Simulation summary

clean Si(100)-p(2×2) buckled-dimer surface after addition of 8.5 Cl atoms per nm², recoil ejection of SiCl3 from the surface, kick along the outward normal to the group SiCl3 as a whole, which has 1 Si-Si bond to the surface and whose Si lies 1.35 Å below the highest atom, 1.18 nm² cell at 0 K / r²SCAN molecular dynamics (remark: not checked against measurements; may be off, as the trajectory didn't conserve energy well) / estimated residual outward kinetic energy of SiCl3 after escape, for a recoil energy of 3.378 eV 0.11 eV